First-principles data

At the DFT-r2SCAN level, beryllium interstitial at the As-core 30-degree Shockley partial in BAs [F-43m] (Burgers vector 1/6⟨112⟩, line along ⟨110⟩, glide plane (111), core structure: glide set, with its core atoms paired along the line, one defect per 13.5 Å of line) (remark: not checked against measurements) shows a transition level above the bulk valence band (+2/+1, in the bulk) of 0.86 eV and a transition level above the bulk valence band (+1/0, in the bulk) of 1.22 eV. According to HSE06 on r2SCAN geometries, Zn_Ga at the Ga core of the 30° Shockley partial dislocation in GaSb (gallium antimonide) [F-43m] (Burgers vector 1/6⟨112⟩, line along ⟨110⟩, glide plane (111), core structure: glide set, with its core atoms paired along the line, one defect per 17.3 Å of line) (remark: not checked against measurements; includes the potential of a charged line, which depends on the cell; an electronic state is unsure) has a transition level above the bulk valence band (+1/-1, at the core) of 0.31 eV. According to HSE06 on r2SCAN geometries, copper interstitial at the P-core 90-degree Shockley partial in InP (indium phosphide) [F-43m] (Burgers vector 1/6⟨112⟩, line along ⟨110⟩, glide plane (111), core structure: glide set, with the double-period reconstruction, one defect per 16.7 Å of line) (remark: not checked against measurements; includes the potential of a charged line, which depends on the cell) has a transition level above the bulk valence band (+1/-1, at the core) of 0.58 eV and a transition level above the bulk valence band (-1/-3, at the core) of 1.25 eV. According to DFT-r2SCAN, Tl substituting for Si at the interstitial-type Frank partial in Si [Fd-3m] (Burgers vector 1/3⟨111⟩, line along ⟨110⟩, fault plane (111), core structure: 5/7 ring, with every atom fourfold, one defect per 15.4 Å of line) (remark: not checked against measurements) has a transition level above the bulk valence band (0/-1, in the bulk) of 0.11 eV. According to HSE06 on r2SCAN geometries, S on Zn's site at the Zn core of the 30° Shockley partial in ZnS [F-43m] (Burgers vector 1/6⟨112⟩, line along ⟨110⟩, glide plane (111), core structure: glide set, unreconstructed, one defect per 15.2 Å of line) (remark: not checked against measurements; includes the potential of a charged line, which depends on the cell) has a transition level above the bulk valence band (0/-1, at the core) of 1.20 eV and a transition level above the bulk valence band (-1/-2, at the core) of 1.27 eV. According to HSE06 on r2SCAN geometries, Si on Ga's site at the Ga core of the perfect 60° dislocation in GaP [F-43m] (Burgers vector 1/2⟨110⟩, line along ⟨110⟩, glide plane (111), core structure: glide set, with a 5/7 ring and a single period, one defect per 15.4 Å of line) (remark: not checked against measurements; includes the potential of a charged line, which depends on the cell) has a transition level above the bulk valence band (+1/-1, at the core) of 0.99 eV. At the DFT-r2SCAN level, O interstitial at the C-core 90° basal Shockley partial dislocation in SiC [P63mc] (4H polytype, Burgers vector 1/3⟨1-100⟩, line along ⟨11-20⟩, glide plane (0001), core structure: glide set, with the single-period reconstruction, one defect per 12.3 Å of line) (remark: not checked against measurements) shows a transition level above the bulk valence band (+2/+1, at the core) of 1.13 eV, a transition level above the bulk valence band (+1/0, at the core) of 1.72 eV and a transition level above the bulk valence band (0/-2, in the bulk) of 2.03 eV. At the DFT-r2SCAN level, Al-site Zn at the 90° As-core Shockley partial in AlAs (aluminum arsenide) [F-43m] (Burgers vector 1/6⟨112⟩, line along ⟨110⟩, glide plane (111), core structure: glide set, with the double-period reconstruction, one defect per 16.1 Å of line) (remark: not checked against measurements) shows a transition level above the bulk valence band (0/-1, in the bulk) of 0.10 eV. At the DFT-r2SCAN level, As-site N at the 30° Ga-core Shockley partial in GaAs (gallium arsenide) [F-43m] (Burgers vector 1/6⟨112⟩, line along ⟨110⟩, glide plane (111), core structure: glide set, with its core atoms paired along the line, one defect per 16.0 Å of line) (remark: not checked against measurements) shows a transition level above the bulk valence band (+2/0, at the core) of 0.22 eV. At the DFT-r2SCAN level, O_i at the ⟨c⟩ screw threading dislocation core in GaN (gallium nitride) [P63mc] (screw dislocation, b = [0001], line parallel to b, lowest-energy core configuration found, 1 defect per 10.4 Å of dislocation length) (remark: not checked against measurements) shows a transition level above the bulk valence band (+2/+1, at the core) of 1.17 eV, a transition level above the bulk valence band (+1/0, at the core) of 1.21 eV, a transition level above the bulk valence band (+2/+1, in the bulk) of 0.99 eV, a transition level above the bulk valence band (+1/0, in the bulk) of 1.01 eV and a transition level above the bulk valence band (0/-2, in the bulk) of 2.14 eV.